Crystal  Symmetry  System  Method  Remark  Vertical PL energy, valence band hole captured by the defect at q = -1 [eV]  Vertical valence-band-to-defect transition energy, initial charge 0 [eV]
monoclinic HfO2  P21/c  Ir on Hf's site, net spin 1 μB at charge 0 and 0 μB at charge -1  HISS  the host also self-traps holes; such values missed their lab check  2.19  4.03